[GW (G₀W₀@LDA)] trigonal ordered In0.5Al0.5N [P3m1]: theoretical smallest direct gap = 1.856 eV; vs measured: In0.5Al0.5N (alloy, wurtzite, P63mc): optical gap 2.56 eV (film, sputtered on sapphire, degenerate n-type 10^20-10^21 cm-3, Burstein-Moss shifted)